Computed values

Within r²SCAN with independent particles and HSE06's gap, Ba3In2O6 (No. 139) (gap: HSE06, wavelength: 532, thickness: 500) is found to have a spread of the absorption onset energy E_onset between polarisations of 0.01 eV, a linear absorption coefficient at a wavelength of 532 nm of 0.00 per μm, a theoretical maximum solar cell efficiency for a film 500 nm thick of 4.5 % and an ε∞ (IPA) of 3.97.
Within PBE0, BaSr3O4 (Pm-3m) is found to have a static εr of 30.
YCrGeO5 (Pbam) was studied in r²SCAN+U, where its frequency of the lowest Γ-point optical mode equals 108 cm⁻¹.
(C6H16O2N4)F2 (No. 14) was studied in HSE06+D3, where its enthalpy of formation equals -0.6 eV atom⁻¹.
Within DFT-HSE06, Ca2La2MgTi3O12 (No. 1) is found to have a static εr of 88. Measurements on La0.5Ca0.5Mg0.25Ti0.75O3 (alloy) find a static permittivity of 43 (ceramic, at 5.5 GHz).
TaCoNi2 (Amm2) was studied in DFT-r2SCAN, where its largest atom-resolved magnetic moment equals 0.77 μ_B, its volume magnetization μ0M equals 0.00 T, its abs(P(EF)) equals 0.00 % and its FM stabilisation energy against the most favourable competing order equals -7 meV per magnetic atom.
Within DFT-r2SCAN, the (301) surface plane of Ca2PbGe2 (No. 127) is found to have a surface energy γ of 0.7 J/m^2.
Y3Cu2Ga7 (Cmmm) was studied in DFT-r2SCAN, where its magnetic moment equals 0.0 μB/atom.
Within DFT-r2SCAN, Pd8CuSb2 (No. 71) is found to have a mass density of 10.86 g/cm^3, an energy above the lowest-energy combination of other phases of 15 meV per atom, an E_coh per atom of 4.12 eV atom⁻¹ and an electronic density of states at the Fermi level N(EF) of 0.31 per eV per atom.
FeCrTeO6 (P-421m) was studied in DFT-r2SCAN, where its modulus of elasticity in shear equals 106 GPa and its Young's modulus E equals 272 GPa.
Zr3Te4S2 (No. 156) was studied in DFT-r2SCAN, where its volume per atom equals 30 Å^3/atom.
Ag2Au7 (P-31m) was studied in DFT-r2SCAN, where its enthalpy of formation equals 0.0 eV atom⁻¹.
Sr2Ti6O11N2 (No. 12) was studied in r²SCANh, where its enthalpy of formation equals -3.1 eV atom⁻¹.
NaGaW2O8 (No. 15) was studied in DFT-HSE06, where its volume per atom equals 15 Å^3/atom.
Within DFT-r2SCAN, the (211) surface plane of GaPO4 (No. 82) is found to have a surface energy γ of 1.1 J/m^2.
Within anisotropic Eliashberg theory in r²SCAN, SrMg3Ga (P21/m) is found to have an anisotropic Eliashberg Tc with the r2SCAN functional (incl. SOC correction, if any) of 0.0 K.
Within DFT-r2SCAN, SrTcN3 (C2/c) is found to have a mass density of 4.56 g/cm^3, an energy above the lowest-energy combination of other phases of 85 meV per atom and an E_coh per atom of 5.01 eV atom⁻¹.
Within Boltzmann equation in r²SCAN, with Cd's mass set to 65.4, chalcopyrite CdSiAs2 (I-42d) (temperature: 300, mass of: Cd, mass: 65.4) is found to have a r2SCAN Boltzmann-transport lattice thermal conductivity κ_lat at 300 K, averaged over x, y and z, with the mass of one element artificially changed of 10.30 W m-1 K-1, a lattice thermal conductivity along the most conductive direction at 300 K (BTE, r2SCAN, atomic mass of one element changed) of 10.83 W m-1 K-1, a κ_lat along the lowest-conductivity axis (T = 300 K, BTE, r²SCAN, mass of one atomic species changed) of 9.25 W m-1 K-1, a lattice thermal conductivity anisotropy κ_max/κ_min at 300 K with one element's mass changed (BTE, r2SCAN) of 1.17, a direction-averaged κL at 300 K without isotope scattering (r2SCAN phonon BTE, modified atomic mass for one element) of 10.43 W m-1 K-1 and a mean fractional linewidth ⟨Γ/ω⟩ at T = 300 K from the phonon BTE (r2SCAN, one element assigned a different mass) of 0.77 %.
Within Boltzmann equation in r²SCAN, Y2FeSbO7 (No. 74) (remark: without scattering by spins) is found to have a ratio of maximum to minimum directional lattice thermal conductivity at 300 K from the Boltzmann transport equation with the r2SCAN functional of 1.17, a κ_lat along the lowest-conductivity axis (T = 300 K, BTE, r²SCAN) of 1.99 W m-1 K-1 and a Tr(κL)/3 (r2SCAN, T = 300 K) of 2.19 W m-1 K-1.
Within Boltzmann equation in the hybrid HSE06, with Cd's mass set to 200.6, CdS (No. 186) (temperature: 300, mass of: Cd, mass: 200.6) is found to have an average κL at 300 K (HSE06 BTE, one element's mass modified) of 8.92 W m-1 K-1, a lattice thermal conductivity along the most conductive direction at 300 K from the Boltzmann transport equation (HSE06, atomic mass of one element changed) of 9.17 W m-1 K-1, a phonon thermal conductivity κph in the lowest-κ direction at 300 K, from the Boltzmann equation with the HSE06 hybrid functional and a modified mass for one element of 8.43 W m-1 K-1, a ratio of maximum to minimum directional lattice thermal conductivity at 300 K from the Boltzmann transport equation with HSE06 and a modified atomic mass for one element of 1.09, a mean lattice thermal conductivity κl at 300 K from HSE06 Boltzmann transport, with all elements monoisotopic and one assigned a different mass of 9.30 W m-1 K-1 and a mean relative phonon linewidth at 300 K (BTE, HSE06, one element's mass changed) of 1.02 %.
BaCuZnF7 (No. 14) (element: Cu) was studied in r²SCAN+U+V, where its average linear-response Hubbard U (r2SCAN) equals 5.22 eV and its average metal–ligand intersite Hubbard V from linear response (r2SCAN) equals 1.07 eV.
Within r²SCAN with independent particles and HSE06's gap, Sr(N3)2 (No. 70) is found to have an Abbe coefficient of 25.4, a spread of the absorption onset energy E_onset between polarisations of 0.23 eV, an ε∞ (IPA) of 3.38, a theoretical maximum solar cell efficiency for a film 500 nm thick of 0.0 % and a linear absorption coefficient at a wavelength of 589 nm of 0.00 per μm.
Within Boltzmann equation in the hybrid HSE06, wolframite-type NiMoO4 (No. 13) is found to have a fractional contribution of the wave-like channel to κph at T = 300 K (BTE, HSE06 force constants) of 5.76 % and a mode-averaged phonon linewidth normalized by frequency at 300 K with the HSE06 hybrid functional of 2.4 %.
The (001) surface plane of LaTeCl (No. 62) was studied in r²SCAN+rVV10, where its VBM depth below vacuum equals 6.0 eV.